Within BEEF-vdW, a neutral Hg vacancy in HgCr2O4 (I41/amd) (28-atom cell, from the pure elements) (remark: doubtful: it includes the strain energy of another functional's geometry) is found to have a defect formation energy of 0.2 eV.
Within PBEsol, a neutral Bi-on-Sc antisite in Sc2IrBiO8 (Cmmm) (24-atom cell, from the pure elements) (remark: not the ground state; doubtful) is found to have a defect formation energy of 6.4 eV.
Within HSE06, a neutral Ca-on-Mg antisite in CaMg3Bi3 (R-3) (28-atom cell, from the pure elements) (remark: doubtful: it includes the strain energy of another functional's geometry) is found to have a defect formation energy of -0.3 eV.
A Sn_i^0 center in monoclinic Rh4Sn3Sb (Pm) (32-atom cell, from the pure elements) was studied in HSE06 (remark: doubtful: it includes the strain energy of another functional's geometry), where its defect formation energy equals 2.6 eV.
A H_i^0 center in trigonal NaHgBiF6 (P3) (27-atom cell, from the pure elements) was studied in r2SCAN, where its defect formation energy equals 1.0 eV.
Within PET-OMAD-S (machine-learned potential), a neutral Cu-on-Ta antisite (8-fold site) in Ta3Ru4Cu (Pmmm) (32-atom cell, from the pure elements) is found to have a defect formation energy of 0.8 eV.
A neutral Pt vacancy (site 3 of 3) in La4Pt3Zn (Pmm2) (32-atom cell, from the pure elements) was studied in r2SCAN, where its defect formation energy equals 2.9 eV.
Within r²SCAN+SOC, a V_Nb^0 center (site 1 of 5) in monoclinic TaNb7AsP7 (P2) (32-atom cell, from the pure elements) (remark: doubtful: it includes the strain energy of another functional's geometry) is found to have a defect formation energy of 4.7 eV.
A V_Au^0 center in rhombohedral Zr2AuAl3 (R-3m) (48-atom cell, from the pure elements) was studied in PET-OMAD-S (machine-learned potential), where its defect formation energy equals 2.8 eV.
A V_Al^0 center in tetragonal Ag2GaAlSe4 (I-4) (32-atom cell, from the pure elements) was studied in PBEsol, where its defect formation energy equals 3.9 eV.
Within r2SCAN, a neutral In interstitial in ScIn2AlN4 (P3m1) (32-atom cell, from the pure elements) is found to have a defect formation energy of 6.8 eV.
Within MACE-MPA-0 (machine-learned potential), a Cu_Sc^0 center in cubic ScCoCuIn (F-43m) (32-atom cell, from the pure elements) is found to have a defect formation energy of 1.7 eV.
A V_Na^0 center (site 2 of 2) in hexagonal NaO (P6_3/mmc) (32-atom cell, O-rich) was studied in r²SCAN+D3(BJ), where its defect formation energy equals 0.6 eV.
Within r²SCAN+SOC, a neutral Ba-on-K antisite in KBaHgSb (F-43m) (32-atom cell, from the pure elements) (remark: doubtful: it includes the strain energy of another functional's geometry) is found to have a defect formation energy of -0.6 eV.
Within LDA, a neutral Te vacancy (4-fold site) in RhAgTe4 (P2/m) (24-atom cell, from the pure elements) (remark: doubtful: it includes the strain energy of another functional's geometry) is found to have a defect formation energy of 2.3 eV.
A neutral C vacancy (site 3 of 4) in M-carbon (C) (C2/m) (32-atom cell, from the pure elements) was studied in MACE-MPA-0 (machine-learned potential), where its defect formation energy equals 3.4 eV.